crystal	space group	case	method	remark	result
Be₂Zr	P6/mmm	(101̄1) face, 9.2 Å film	mTASK	-	density of states within about 0.2 eV of the Fermi level 0.433 states/eV per atom
CaVGe₃	P6₃/mmc	(101̄0) face, 5.3 Å film	GGA-PBEsol	doubtful	density of states within about 0.2 eV of the Fermi level 0.415 states/eV per atom
HfTe₂	P3̄m1	point defect V_Te (q = 0), under -2.4% of biaxial strain in the (0001) plane, 27-atom cell, Hf-rich	r2SCAN+rVV10	doubtful: it includes the strain energy of another functional's geometry	formation energy 1.69 eV
HfTaNb₂C₄	R3m	(112̄0) face, 7.9 Å film	GGA-PBEsol	-	work function 3.78 eV
Ge₂C	I4₁/amd	(1 1 0) face, 3.7 Å film	r2SCAN+rVV10	-	density of states within about 0.2 eV of the Fermi level 0.572 states/eV per atom
CrRh₄	I4/m	(1 1 0) face, 4.2 Å film	PBEsol+SOC	-	magnetic moment 0.38 μB per atom
TiSnPt₂Se₈	-	point defect Al_Pt (site 1 of 2) in a sheet, 1 in 6	mBEEF	-	work function 6.10 eV
gamma′-Co₄N	-	point defect Cd_Co (14-fold site), 12.5% Cd	PBEsol+SOC	-	density of states within about 0.4 eV of the Fermi level 1.142 states/eV per atom; net spin moment of the cell 6.466 μB; largest spin moment on one atom 1.716 μB; largest orbital moment on one atom, in size 0.105 μB
MgBe2N2	P-3m1	(10-11) surface, 6.8 Å film	HISS	-	theoretical band gap 4.20 eV
Ag2BrI	P63mc	-	r2SCAN+D3(BJ)	-	volume 29.5 Å³ per atom
Ba2Ca7	P-31m	(10-11) surface, 10.1 Å film	LDA	doubtful: it includes the strain energy of another functional's geometry	surface energy 0.52 J/m²
Ca₂ZrO₄	Pbam	(1 0 0) face, 14.2 Å film	r²SCAN	-	theoretical smallest direct gap 3.108 eV
BaAuIn₂Ge	I4mm	point defect Cd_In, 1 in 10	r2SCAN+D3(BJ)-ATM+SOC	doubtful: it includes the strain energy of another functional's geometry	substitution energy 0.23 eV
LaAg₃Sb₂	P3̄m1	point defect Sb_Ag (q = 0) (6-fold site), 36-atom cell, from the pure elements	MS0	doubtful: it includes the strain energy of another functional's geometry	formation energy 1.27 eV
CsMgAgS₂	Cmme	-	HISS	-	theoretical widest gap near the Fermi level 3.695 eV; theoretical gap between filled and empty levels 3.695 eV
FePt2Ga	I4/mmm	(100) surface, 5.8 Å film	GGA-PBEsol	-	magnetic moment 0.81 μB per atom